Simulation summary

- monoclinic MgIn<sub>2</sub> in Cm, #8, (010)-oriented surface, film thickness 10.0 Å: hybrid DFT (HSE06) (remark: doubtful) density of states within about 0.2 eV of the Fermi level 0.343 states/eV per atom
- Ti2TaSi6 in C222, (001) surface, 19.6 Å film: hybrid DFT (HSE06) density of states within about 0.2 eV of the Fermi level 0.321 states/eV per atom
- MoIr<sub>2</sub>, (001) film, ~11 Å thick ({0001} of the parent hexagonal lattice): hybrid DFT (HSE06) density of states within about 0.2 eV of the Fermi level 0.688 states/eV per atom
- Heusler Zr<sub>2</sub>TiAl, (110)-oriented surface, film thickness 7.2 Å: DFT (r2SCAN) density of states within about 0.2 eV of the Fermi level 0.769 states/eV per atom, spin polarisation near the Fermi level -15.52 %, largest spin moment on one atom 1.741 μB
- Ta8Nb3 in C2/m, (100) surface, 7.7 Å film: HISS density of states within about 0.2 eV of the Fermi level 0.880 states/eV per atom
- BaIrPtGa2 in P4/nmm, (100) surface, 4.4 Å film: DFT-PBEsol density of states within about 0.2 eV of the Fermi level 0.592 states/eV per atom
- L12 Pt<sub>3</sub>Sn in Pm-3m, #221, (111)-oriented surface, film thickness 6.9 Å: r2SCAN+SOC density of states within about 0.2 eV of the Fermi level 0.833 states/eV per atom
- trigonal MnNi<sub>3</sub>Ga<sub>2</sub> in P-3m1, #164: DFT (LDA) density of states within about 0.2 eV of the Fermi level 0.607 states/eV per atom, spin polarisation near the Fermi level -26.39 %, largest spin moment on one atom 3.185 μB